First-principles data

Within HSE06+D3, ZnTe [R3m] is found to have a formation energy from the elements of -0.53 eV atom⁻¹. Experimentally, ZnTe (F-43m) has a formation enthalpy of -28.5 kcal/mol, or -0.618 eV/atom (298 K).